Relaxed structures from a DFT study of BF3 adsorbed on aminated monoclinic HfO2(001), with 3.8 bridging NH2 and 3.8 bridging OH per nm²

They can include metastable forms and reference structures, such as a clean host or a free molecule. Learned potentials proposed many of the starting structures, and made any amorphous part.

A slab (BF3H24Hf32N8O64), relaxed in r2SCAN+rVV10 with the first 40 atoms held:
132
Lattice="10.179 0 0 0 10.3684 0 0 0 29" pbc="T T F"
H 4.284 1.05 5.001
H 9.373 1.047 5
H 4.287 6.232 5
H 9.374 6.232 5.001
H 3.098 2.048 5.49
H 8.188 2.046 5.488
H 3.101 7.231 5.486
H 8.187 7.23 5.488
N 3.767 1.36 5.815
N 8.857 1.359 5.814
N 3.769 6.543 5.813
N 8.856 6.543 5.814
O 4.429 3.962 6.258
O 9.518 3.962 6.258
O 4.428 9.146 6.258
O 9.518 9.146 6.258
H 0.518 0.019 6.366
H 5.608 0.019 6.365
H 0.519 5.203 6.365
H 5.607 5.203 6.369
O 1.145 0.739 6.639
O 6.234 0.739 6.64
O 1.146 5.925 6.638
O 6.234 5.923 6.642
Hf 2.993 4.974 7.156
Hf 8.082 4.974 7.157
Hf 2.992 10.159 7.157
Hf 8.082 10.158 7.157
Hf 5.071 2.413 7.383
Hf 10.161 2.412 7.382
Hf 5.071 7.597 7.383
Hf 10.16 7.596 7.383
O 1.775 3.385 7.637
O 6.864 3.384 7.637
O 1.775 8.568 7.637
O 6.864 8.569 7.637
O 3.574 1.24 8.471
O 8.664 1.239 8.471
O 3.574 6.424 8.47
O 8.663 6.423 8.471
O 4.038 3.9 8.775
O 9.129 3.895 8.773
O 4.036 9.08 8.776
O 9.129 9.08 8.772
O 0.786 1.686 9.322
O 5.87 1.692 9.331
O 0.786 6.869 9.322
O 5.868 6.878 9.333
Hf 2.464 2.778 9.656
Hf 7.552 2.778 9.657
Hf 2.463 7.958 9.659
Hf 7.554 7.959 9.655
Hf 4.697 0.22 10.108
Hf 9.787 0.224 10.106
Hf 4.696 5.409 10.117
Hf 9.789 5.405 10.108
O 1.32 4.298 10.375
O 6.409 4.308 10.363
O 1.315 9.473 10.376
O 6.411 9.483 10.365
O 3.132 1.333 11.039
O 8.219 1.332 11.043
O 8.219 6.517 11.044
O 3.12 6.522 11.071
O 3.623 3.844 11.329
O 8.713 3.844 11.327
O 3.624 9.022 11.34
O 8.717 9.024 11.325
O 0.35 0.879 11.998
O 5.429 0.86 12.012
O 5.417 6.048 12.029
O 0.35 6.065 12.001
Hf 2.06 4.962 12.277
Hf 7.147 4.953 12.267
Hf 2.057 10.131 12.268
Hf 7.144 10.125 12.263
Hf 4.3 2.403 12.705
Hf 9.38 2.399 12.715
Hf 9.38 7.581 12.715
Hf 4.272 7.583 12.75
O 0.89 3.49 13.037
O 5.998 3.456 13.012
O 5.971 8.647 13.031
O 0.889 8.659 13.061
O 2.724 1.276 13.591
O 7.792 1.278 13.6
O 7.803 6.464 13.606
O 2.683 6.455 13.693
O 3.211 3.937 13.888
O 8.282 3.945 13.899
O 3.173 9.118 13.913
O 8.276 9.12 13.887
O 10.059 1.801 14.697
O 10.067 6.974 14.722
O 4.97 1.836 14.751
O 4.961 6.998 14.76
Hf 1.686 2.749 14.957
Hf 6.786 2.754 14.979
Hf 6.776 7.945 14.984
Hf 1.624 8.003 15.031
Hf 3.768 0.221 15.211
Hf 8.839 0.217 15.208
Hf 3.79 5.358 15.224
Hf 8.843 5.395 15.229
O 5.635 4.472 15.634
O 0.552 9.721 15.609
O 0.484 4.342 15.678
O 5.635 9.647 15.672
H 1.176 0.068 15.929
H 6.258 5.199 15.932
H 6.25 10.358 15.993
O 2.316 1.231 16.111
O 7.421 1.235 16.136
O 7.388 6.395 16.118
O 2.428 6.434 16.278
N 3.026 3.798 16.54
N 8.101 8.995 16.535
N 3.011 9.06 16.549
N 8.051 3.839 16.571
H 0.786 4.652 16.552
H 3.704 3.083 16.78
H 8.694 3.14 16.923
H 8.792 8.326 16.86
H 3.696 8.39 16.878
F 0.749 7.574 17.292
H 2.565 4.042 17.41
H 7.512 4.162 17.367
H 7.596 9.298 17.361
H 2.504 9.36 17.373
B 1.784 6.605 17.575
F 1.127 5.422 17.989
F 2.626 7.036 18.558

A slab (BF3H24Hf32N8O64), relaxed in r2SCAN+rVV10 with the first 40 atoms held:
132
Lattice="10.179 0 0 0 10.3684 0 0 0 29" pbc="T T F"
H 4.284 1.05 5.001
H 9.373 1.047 5
H 4.287 6.232 5
H 9.374 6.232 5.001
H 3.098 2.048 5.49
H 8.188 2.046 5.488
H 3.101 7.231 5.486
H 8.187 7.23 5.488
N 3.767 1.36 5.815
N 8.857 1.359 5.814
N 3.769 6.543 5.813
N 8.856 6.543 5.814
O 4.429 3.962 6.258
O 9.518 3.962 6.258
O 4.428 9.146 6.258
O 9.518 9.146 6.258
H 0.518 0.019 6.366
H 5.608 0.019 6.365
H 0.519 5.203 6.365
H 5.607 5.203 6.369
O 1.145 0.739 6.639
O 6.234 0.739 6.64
O 1.146 5.925 6.638
O 6.234 5.923 6.642
Hf 2.993 4.974 7.156
Hf 8.082 4.974 7.157
Hf 2.992 10.159 7.157
Hf 8.082 10.158 7.157
Hf 5.071 2.413 7.383
Hf 10.161 2.412 7.382
Hf 5.071 7.597 7.383
Hf 10.16 7.596 7.383
O 1.775 3.385 7.637
O 6.864 3.384 7.637
O 1.775 8.568 7.637
O 6.864 8.569 7.637
O 3.574 1.24 8.471
O 8.664 1.239 8.471
O 3.574 6.424 8.47
O 8.663 6.423 8.471
O 4.045 3.898 8.77
O 9.123 3.895 8.79
O 4.038 9.079 8.772
O 9.127 9.081 8.773
O 0.782 1.693 9.324
O 5.872 1.692 9.328
O 0.779 6.877 9.33
O 5.873 6.877 9.326
Hf 2.46 2.783 9.648
Hf 7.547 2.78 9.669
Hf 2.465 7.958 9.655
Hf 7.556 7.959 9.655
Hf 4.699 0.218 10.104
Hf 9.783 0.229 10.106
Hf 4.711 5.405 10.109
Hf 9.787 5.41 10.117
O 1.323 4.311 10.357
O 6.431 4.315 10.375
O 1.319 9.487 10.358
O 6.409 9.479 10.366
O 3.129 1.338 11.037
O 3.14 6.517 11.045
O 8.217 1.344 11.054
O 8.215 6.521 11.056
O 3.624 3.843 11.312
O 3.622 9.024 11.33
O 8.712 9.029 11.327
O 8.719 3.858 11.393
O 0.333 0.868 12.005
O 5.431 0.865 11.998
O 0.348 6.058 12.011
O 5.443 6.051 12.018
Hf 2.059 4.95 12.267
Hf 7.165 4.969 12.306
Hf 2.046 10.12 12.261
Hf 7.147 10.127 12.266
Hf 4.259 2.385 12.671
Hf 9.393 2.397 12.747
Hf 4.285 7.574 12.721
Hf 9.382 7.593 12.719
O 0.923 3.435 12.991
O 5.989 3.444 12.98
O 0.904 8.645 13.024
O 5.974 8.661 13.042
O 2.713 1.254 13.591
O 7.779 1.271 13.621
O 2.717 6.443 13.609
O 7.825 6.477 13.631
O 3.222 3.922 13.885
O 3.186 9.098 13.906
O 8.282 9.146 13.908
O 8.26 3.95 14.067
O 4.956 1.773 14.688
O 10.091 1.782 14.711
O 4.971 6.987 14.733
O 10.052 7.028 14.718
Hf 6.686 2.729 14.887
Hf 1.715 2.74 14.961
Hf 1.691 7.925 15
Hf 6.767 7.946 14.981
Hf 3.737 0.181 15.222
Hf 8.833 0.249 15.249
Hf 3.779 5.375 15.237
Hf 8.895 5.487 15.342
O 0.578 4.424 15.539
O 5.702 4.398 15.733
O 0.505 9.635 15.674
O 5.621 9.656 15.711
H 1.139 5.075 16.019
H 6.305 5.182 15.968
H 1.126 10.34 15.987
O 2.338 1.214 16.126
O 2.376 6.411 16.123
O 7.295 6.384 16.117
H 6.203 10.329 16.113
O 7.53 1.464 16.179
N 2.992 3.809 16.552
N 2.966 9.003 16.57
N 8.05 9.027 16.563
H 3.635 3.109 16.904
H 3.604 8.295 16.913
H 8.754 8.364 16.877
H 8.799 3.171 17.178
N 8.502 4.142 17.199
F 9.759 6.171 17.285
H 2.436 4.105 17.351
H 2.444 9.33 17.375
H 7.528 9.267 17.399
H 7.556 4.151 17.568
B 9.401 4.992 18.152
F 0.398 4.35 18.452
F 8.727 5.469 19.23
